Calculated properties

## sodium platinum bromide (NaPtBr5) (C2/c)
r²SCAN+rVV10 results
5d-projected electron count per Pt site in the occupied bands: 8.3
VBM-referenced center of mass of the occupied Pt 5d partial DOS: -3.93 eV
4p-projected electron count per Br site in the occupied bands: 5.3
VBM-referenced center of mass of the occupied Br 4p partial DOS: -2.22 eV

## Mg-Cu compound MgCu5 (Cmmm)
r2SCAN results
spectral width of the indefinite-permittivity range: 0.00 eV
average imaginary part of the interband relative permittivity (800–2500 nm): 12

## O13 P3 V3 (P2_1/m)
HSE06 results
calculated minimum vertical gap between the valence and conduction bands: 1.79 eV

## Ti-Ta-Nb compound TiTa6Nb (Amm2)
r2SCAN results
modulus of rigidity (G): 54.8 GPa
Young's modulus E: 149 GPa
Poisson coefficient: 0.36
ρ_calc: 14.2 g/cc
incompressibility K: 178 GPa
AU: 0.07

## Ca-Zn-Ga compound Ca4ZnGa (P4/mmm)
r2SCAN results
Fermi-level DOS projected onto Ca 3d orbitals (per eV per Ca atom): 0.60
Fermi-level DOS projected onto Zn 3d orbitals (per eV per Zn atom): 0.008
Fermi-level DOS projected onto Ga 4s orbitals (per eV per Ga atom): 0.038
Fermi-level DOS projected onto Ga 4p orbitals (per eV per Ga atom): 0.54

## C24H26N2O18 (P-1)
HSE06 results
calculated minimum vertical gap between the valence and conduction bands: 4.18 eV
calculated band-gap energy (incl. SOC): 4.18 eV

## La3RhSi3 (C2/m)
r2SCAN results
ΔEf: -0.87 eV/atom

## magnesium osmium oxide (Mg3OsO6) (R-3)
r2SCAN results
Os–O nearest-neighbor distance: 1.91 Å
Mg–O nearest-neighbor distance: 2.02 Å

## Ba1 Ga1 I1 O6 (P312)
r2SCAN results
stiffness matrix element C11: 201 GPa
stiffness matrix element C12: 91.7 GPa
stiffness matrix element C13: 52.5 GPa
stiffness matrix element C33: 125 GPa
stiffness matrix element C44: 37.3 GPa
stiffness matrix element C15: -17.7 GPa

## silver bismuth indium selenide (AgBiIn4Se8) (R3m)
r²SCAN+rVV10 results
bulk modulus B0: 59 GPa

## rubidium copper rhodium chloride (RbCuRhCl6) (C2)
r²SCAN+U+rVV10 results
ΔEf: -1.10 eV/atom

## manganese aluminum chloride (MnAlCl5) (C2/c)
r²SCAN+U+rVV10 results
electron effective mass me* at 6° from c: 1.2 m_0
effective mass of electrons at an angle of 6° to the normal of the (100) plane: 1.6 m_0
b-axis electron effective mass: 3.2 m_0

## Sc-Ni-Sn compound Sc12Ni6Sn (Im-3)
r2SCAN results
Sc magnetic moment: 0.04 μB
Ni magnetic moment: 0.04 μB

## Sr-Ca-Mg compound Sr2CaMg3 (P4/mmm)
r2SCAN results
R(450 nm): 57 %
R(550 nm): 62 %
R(633 nm): 55 %
R(650 nm): 54 %

## Ca-Rh-Ga compound CaRh2Ga9 (P6/mmm)
r2SCAN results
Re εr at 633 nm wavelength: 1.2
ε2 at 633 nm: 42

## Ca1 Ge1 Ni2 Si1 (I4mm)
r2SCAN results
3p-projected electron count per Si site in the occupied bands: 3.3
centre of gravity of the occupied Si 3p states with respect to the Fermi energy: -3.45 eV

## SrAg2ZnAl (Imm2)
r2SCAN results
modulus of rigidity (G): 16.5 GPa
Young's modulus E: 45.4 GPa
Poisson coefficient: 0.37
ρ_calc: 5.99 g/cc
incompressibility K: 59.5 GPa
AU: 0.65

## La-Rh-Au compound La2Rh3Au4 (Fmmm)
r2SCAN results
net spin moment: 0.15 μB per atom

## Cl5 Ge1 Sr1 Tl1 (C2/c)
r²SCAN+rVV10 results
volume: 31.3 A^3/atom

## YAuGa (Imm2)
r2SCAN results
calculated energy band gap: 0.00 eV

## bismuth scandium oxide (BiScO4) (P2/c)
r²SCAN shifted to the HSE06 gap results
static refractive index n(0): 2.21
optical dielectric constant: 4.91
n at 589 nm: 2.34
zero-frequency electronic birefringence Δn(0): 0.103
birefringence Δn at 589 nm: 0.137
direct optical absorption onset E_onset at 1 μm⁻¹: 2.81 eV

## zinc rhodium oxide spinel
r2SCAN results
bulk modulus B0: 201 GPa

## Sr-In-Bi compound Sr3InBi3 (Pnma)
r²SCAN+rVV10 results
bulk modulus B0: 33 GPa

## NpOCl2 (Immm)
r²SCAN+rVV10 results
electric field gradient (EFG) Vzz at oxygen nuclei: 2.84 ×10²¹ V/m²
electric field gradient asymmetry η at the oxygen nucleus: 0.45
absolute value of the nuclear quadrupole coupling constant of oxygen: 1.76 MHz
highest O NQR frequency: 0.508 MHz
electric field gradient (EFG) Vzz at chlorine nuclei: -6.33 ×10²¹ V/m²
electric field gradient asymmetry η at the chlorine nucleus: 0.50

## Ca-La-Pd-Zn compound CaLaPd2Zn2 (P-3m1)
r2SCAN results
absolute value of the nuclear quadrupole coupling constant of lanthanum: 21.6 MHz
highest La NQR frequency: 4.63 MHz
electric field gradient (EFG) Vzz at palladium nuclei: 7.60 ×10²¹ V/m²
electric field gradient asymmetry η at the palladium nucleus: 0.00
absolute value of the nuclear quadrupole coupling constant of palladium: 121 MHz
highest Pd NQR frequency: 36.4 MHz

## Au-Sn compound AuSn2 (Pbca)
r2SCAN results
small-sphere absorption in water over the 400–700 nm range: 9.4 μm²/μm³
small-sphere absorption in water over the 700–1350 nm range: 2.9 μm²/μm³

## SmMgPt (P-62m)
r2SCAN results
Re εr at 633 nm wavelength: -2.2
ε2 at 633 nm: 20

## samarium rhenium oxide (Sm3ReO7) (Amm2)
r²SCAN shifted to the HSE06 gap results
static refractive index n(0): 2.18
optical dielectric constant: 4.74
n at 589 nm: 2.11
zero-frequency electronic birefringence Δn(0): 0.076
birefringence Δn at 589 nm: 0.549
direct optical absorption onset E_onset at 1 μm⁻¹: 1.89 eV

## rubidium praseodymium selenide (RbPrSe2) (R-3m)
HSE06 results
remark: 4f levels left out
calculated minimum vertical gap between the valence and conduction bands: 3.22 eV

## Br5 Ge2 Rb1 (Cmcm)
r²SCAN+rVV10 results
electron effective mass along the a axis: 0.081 m_0
me* along c: 2.1 m_0
b-axis electron effective mass: 4.8 m_0

## Zn2As2O7 (C2/c)
r2SCAN results
ΔEf: -1.48 eV/atom

## C14H20N4S (P2_1)
r²SCAN+rVV10 results
H–N nearest-neighbor distance: 1.04 Å
C–H nearest-neighbor distance: 1.08 Å
C–N nearest-neighbor distance: 1.30 Å
nearest-neighbour spacing d(N–N): 1.33 Å
C–S nearest-neighbor distance: 1.71 Å